{"compound": "fluorite-type platinum dialuminide", "system": "(110) surface, 8.4 Å film", "method": "DFT (PBEsol)", "remark": "doubtful: it includes the strain energy of another functional's geometry", "surface energy γ [J m⁻²]": 1.5}
{"compound": "ordered CdS0.4Se0.2Te0.4", "space_group": "Cm", "system": "neutral S interstitial (S(i)), 30-atom cell", "method": "r2SCAN meta-GGA", "maximum atomic displacement in the host lattice [angstrom]": 0.931}
{"compound": "ordered Sn0.5Ge0.5Se2", "space_group": "P2/m", "system": "2D sheet, 1 layer", "method": "rev-vdW-DF2", "VBM depth below vacuum [eV]": 5.9}
{"compound": "TiAuCu2", "space_group": "P4/mmm", "method": "rVV10", "magnetic moment per atom [μ_B/atom]": 0.1}